Simulation summary

* Cl interstitial in amorphous In-Ga-Zn-O (In:Ga:Zn = 1:1:2), at a site where it rests at charge -1 as a chloride ion, with Cl bonded to Zn at 2.29 Å, Zn at 2.46 Å, Fermi level at the conduction band minimum, against ½Cl2: HSE06 (relaxed in HSE06) (remark: a learned potential made the glass; not checked against measurements; one site in one model) formation energy of the defect in the -1 charge state -0.84 eV
* α-quartz SiO$_2$(0001) with 9.7 Q2 silanols (OH groups) per nm², etch step (*O)2SiF(OH) + HF(g) → (*O)SiF2(OH) + *OH (HF breaking the Si-O back bond), 1.44 nm² cell: transition-state theory on HSE06-D3(BJ)//r2SCAN+rVV10 (remark: r2SCAN+rVV10 missed its lab check on barriers) log10(rate/s⁻¹) per free site, from the gas at 1 Torr and 25 °C -18.5, log10(rate/s⁻¹) per free site, from the gas at 1 Torr and 250 °C -9.5, log10(rate/s⁻¹) per free site, from the gas at 1 Torr and 600 °C -4.6, log10 of the rate coefficient in s⁻¹ for crossing the activation barrier from the adsorbed state, 25 °C -16.4, log10 of the rate coefficient in s⁻¹ for crossing the activation barrier from the adsorbed state, 250 °C -4.0, log10 of the rate coefficient in s⁻¹ for crossing the activation barrier from the adsorbed state, 600 °C 2.6
* amorphous phase of In-Ga-Zn-O with 3:1:2 cation stoichiometry, nearest metal to an H on metal at an O vacancy holding one H (charge +1): r2SCAN ΔSCF (remark: not checked against measurements; a learned potential made the glass; some sites aren't minima in HSE06; some sites include a lasting rearrangement of the glass) 1σ width of the In 3d core-level shift (CLS) distribution for the 9 sites where that species is In 0.19 eV
* O interstitial in amorphous Ga-Zn-O (Ga:Zn = 1:5), at a site where it rests at charge 0 as a peroxide ion, with O bonded to Zn at 2.03 Å, Zn at 2.04 Å, Zn at 2.06 Å, and O bonded to Zn at 1.93 Å, Zn at 2.10 Å: DD-PBE0 (remark: a learned potential made the glass; not checked against measurements, and a related check on crystals missed; a single hole may be bound too weakly; one site in one model) effective correlation energy U_eff -0.56 eV